- Ga$_{2}$Si$_{2}$O$_{7}$ in C2/m, under uniaxial strain of -1.2% in the [001] direction: r²SCAN directional harmonic mean hole mass ⟨1/m$_{h}$*⟩⁻¹ 1.597 m0, strain energy 1.261 meV atom⁻¹, stress along the uniaxial loading direction (positive for tension) -3.024 GPa
- TaPt$_{6}$Pb in Amm2, biaxially strained by -1% in the (100) plane: HSE12 electronic density of states near the Fermi level (within about 0.4 eV) 0.325 states/eV per atom
- Ca$_{6}$In$_{2}$O in Fm$\bar{3}$m, biaxially strained by -1% in the (110) plane: r²SCAN electronic density of states near the Fermi level (within about 0.2 eV) 0.998 states/eV per atom, strain energy 1.361 meV atom⁻¹, average in-plane stress (tensile positive) -0.801 GPa
- SnSi2 in Pmna, +1% uniaxial strain along [010]: r²SCAN mean atomic volume 24.2 Å^3/atom
- SnPbMg$_{2}$Se$_{2}$Te$_{2}$ in P3m1: HSE calculated minimum direct band gap 1.893 eV, median optical transition energy 4.569 eV
- Li$_{9}$BiSb$_{2}$ in Immm, biaxially strained by +1.5% in the (001) plane: DD-r2SCANH (remark: doubtful: the step to a band edge, which was taken from another method's bands, may not hold here) calculated electronic band gap 1.33 eV
- Na2SiSe3 in Cmc21: HSE06+BSE E$_{b}$ (lowest direct exciton) 0.803 eV
- ordered In$_{0.1}$Ga$_{0.1}$Al$_{0.8}$As$_{0.4}$P$_{0.6}$ in Pm: PET-MAD-S 1.6 (machine-learned potential) E$_{f}$ -0.62 eV/atom
- NbGeC$_{2}$ in P3m1, biaxially strained by +1% in the (0001) plane: MACE-MPA-0 (machine-learned potential) strain energy 2.331 meV atom⁻¹, average in-plane stress (tensile positive) 2.772 GPa
- Ca$_{2}$In in Pnma, biaxially strained by +2% in the (001) plane: optB88-vdW electronic density of states near the Fermi level (within about 0.4 eV) 0.830 states/eV per atom, strain energy 4.583 meV atom⁻¹, average in-plane stress (tensile positive) 1.100 GPa
- B2 VRu in Pm-3m: RPA@PBEsol (remark: doubtful: it includes the strain energy of another functional's geometry) E$_{f}$ -0.27 eV/atom
- Pb$_{2}$AgCuS$_{2}$F$_{2}$ in P$\bar{4}$m2: HSE calculated minimum direct band gap 2.627 eV, directional harmonic mean hole mass ⟨1/m$_{h}$*⟩⁻¹ 0.791 m0
- Ru$_{3}$Co in Imm2: GGA-PBEsol E$_{f}$ 0.09 eV/atom
- Ir$_{5}$Pd in P4/mmm, in the unit cell of Pt$_{5}$Pd: r²SCAN electronic density of states near the Fermi level (within about 0.2 eV) 1.127 states/eV per atom, Voigt–Reuss–Hill shear modulus 142.5 GPa, polycrystalline Young's modulus (Hill) 355.3 GPa, C11 453.6 GPa, C12 122.0 GPa, C13 148.0 GPa
- MgIn$_{2}$Ga in I$\bar{4}$m2: LDA electronic density of states near the Fermi level (within about 0.2 eV) 0.371 states/eV per atom, mean magnitude of the group velocity on the Fermi surface 12.84 10⁵ m/s
- Nb$_{2}$MoIr in P4/mmm: GGA-PBEsol E$_{f}$ -0.29 eV/atom
- CuSnCl$_{3}$ in Pm: GGA-PBEsol B$_{0}$ 14 GPa
- VTi$_{2}$NbO$_{8}$ in Cmm2: SCAN net magnetic moment μ 0.17 μB/atom
- LiNbO3-type zinc tin trioxide in R3c: vdW-DF E$_{f}$ -1.74 eV/atom
- Ga$_{2}$AlAs$_{3}$ in I$\bar{4}$m2: GGA-PBEsol calculated electronic band gap 0.83 eV
- NaVF$_{3}$ in Imma: HSEsol calculated electronic band gap 2.45 eV
- CoCu$_{2}$In$_{3}$ in P$\bar{3}$m1: r²SCAN softest optical mode frequency at q = 0 (negative if unstable) 71.34 1/cm
- Na$_{2}$AlFeO$_{4}$ in P2/m: MACE-MPA-0 (machine-learned potential) B$_{0}$ 118 GPa
- Ca2Cu2CoO2S2 in I4/mmm: r²SCAN calculated electronic band gap 0.00 eV
- Pb2Sn2HgS5 in Cm: LDA (remark: doubtful: it includes the strain energy of another functional's geometry) E$_{f}$ -0.47 eV/atom
- Ag$_{2}$CdGeTe$_{3}$Se in Cm: evGW0@r2SCAN calculated minimum direct band gap 0.385 eV
- Hf2IrSi2 in C2/m: MACE-MPA-0 (machine-learned potential) mean atomic volume 16.5 Å^3/atom
- W$_{2}$TiTa$_{2}$C$_{5}$ in R3m: GGA-PBEsol calculated electronic band gap 0.00 eV
- CrFeH in Pmma, biaxially strained by +0.75% in the (100) plane: rVV10 electronic density of states near the Fermi level (within about 0.2 eV) 0.789 states/eV per atom
- PbGe$_{3}$ in P$\bar{4}$m2, in the unit cell of SnGe$_{3}$: r²SCAN softest optical mode frequency at q = 0 (negative if unstable) 42.06 1/cm
- carbon ditelluride in Pbcn, under an applied pressure of 0.5 GPa: rVV10 mean atomic volume 32.2 Å^3/atom
- VRuCoCd in P4mm: GGA-PBEsol softest optical mode frequency at q = 0 (negative if unstable) 119.9 1/cm